crystal & symmetry & system & theory & remark & result \\
\hline
hexagonal Ga$_4$Zr$_5$ & P6$_3$/mcm, #193 & Hf incorporated on the Zr sublattice (14-fold site), 1 out of 20 & r2SCAN+SOC & - & substitution energy E$_{sub}$ 0.20 eV \\
HgBiAs & P3m1 & (11-20) surface, 8.2 Å film & HISS+SOC & - & calculated E$_{gap}$ 0.90 eV \\
trigonal AlInAs$_2$ & P3m1, #156 & Si incorporated on the Al sublattice, 1 out of 9 & r²SCAN & - & unit-cell edge length a 4.162 angstrom; c-axis length 6.837 angstrom; average distance from the dopant site to its 4 nearest neighbors 2.461 angstrom; atomic volume change ΔΩ/Ω$_0$ 0.386 % \\
tetragonal Ga$_2$AuLa$_3$ & P4/mmm, #123 & - & PET-MAD-S 1.6 (machine-learned potential) & - & formation energy -0.69 eV per atom \\
ScPS$_4$ & - & Sn incorporated on the Sc sublattice in a sheet, 1 out of 6 & LDA & doubtful & ionization potential (IP) 5.81 eV \\
GaB2As2Sb & Imm2 & (100) surface, 3.5 Å film & HSE & - & calculated minimum direct energy gap 1.990 eV \\
monoclinic HfGe$_3$O$_8$ & P2/m, #10 & Ag incorporated on the Ge sublattice (site 2 of 2), 1 out of 12 & HSE & - & unit-cell edge length a 4.520 angstrom; b 2.991 angstrom; c-axis length 9.057 angstrom; average distance from the dopant site to its 6 nearest neighbors 2.029 angstrom; atomic volume change ΔΩ/Ω$_0$ 1.271 % \\
ZrSeTe & - & neutral Te-site vacancy in a sheet, 36 atoms per supercell & GGA-PBEsol & - & work function Φ 4.88 eV \\